Calculated properties

PtCoO2 [R-3m], at 15 GPa; r2SCAN; change in volume -5.052 %
SrMg4Sc [F-43m], +0.8% uniaxial strain along [110]; r2SCAN (remark: without LO-TO splitting); highest zone-center phonon frequency 320 cm⁻¹
Cd<sub>2</sub>STe [R-3m, No. 166]; LDA; density of states within about 0.2 eV of the Fermi level 0.297 states/eV per atom
B20 cobalt monosilicide [P2<sub>1</sub>3, No. 198]; PBEsol+DMFT; largest lasting moment of a d shell in the paramagnet 0.085 μB; largest instantaneous moment of a d shell 1.315 μB; mass enhancement of the quasiparticles 1.270
HgZn3SeTe3 [Pmm2]; optB88-vdW (remark: doubtful: it includes the strain energy of another functional's geometry); formation energy -0.39 eV per atom
SnCdTe<sub>2</sub> [P3m1, No. 156], on the lattice of SnZnTe2; r²SCAN+rVV10; mean distance to the nearest neighbour 2.782 Å; mean distance from the Cd site to its 4 nearest neighbours 2.727 Å
VTi<sub>2</sub>SiC<sub>4</sub> [P3m1, No. 156], -0.5% uniaxial strain along [11-20]; r2SCAN (remark: without LO-TO splitting); highest zone-center phonon frequency 789 cm⁻¹
KNaS [P4/nmm]; revPBE0; bulk modulus 22 GPa
AgCu<sub>2</sub>Ga [P4/mmm, No. 123]; PBEsol; volume 13.5 Å³ per atom
Rb<sub>2</sub>InBiCl<sub>6</sub> [R3, No. 146]; SevenNet-l3i5 (machine-learned potential); lowest optical phonon at the zone centre (negative if imaginary) 32.72 cm⁻¹
Sr<sub>5</sub>CaGeO<sub>8</sub> [Immm, No. 71]; HSE06 (remark: doubtful: it includes the strain energy of another functional's geometry); energy of mixing from Ca6GeO8 and Sr6GeO8 in the Fm-3m structure 13.17 meV/atom
In<sub>4</sub>GaAl<sub>3</sub>Sb<sub>8</sub> [I-4m2, No. 119]; r2SCAN (remark: without LO-TO splitting); highest zone-center phonon frequency 307 cm⁻¹
GaAlPBi [Pmm2]; sX-LDA (remark: doubtful: the gap is so narrow that the bands may be crossed or inverted); calculated smallest direct gap 0.022 eV
CuGeNO [Pmmn]; r2SCAN (remark: without LO-TO splitting); highest zone-center phonon frequency 927 cm⁻¹
α-krypton difluoride [I4/mmm, No. 139], at 2 GPa; HSE06+BSE; binding energy of the lowest direct exciton 4.277 eV; energy of the lowest bright exciton 4.572 eV
CaGeCl<sub>4</sub> [C2/m, No. 12]; r²SCAN+rVV10; lowest optical phonon at the zone centre (negative if imaginary) -97.92 cm⁻¹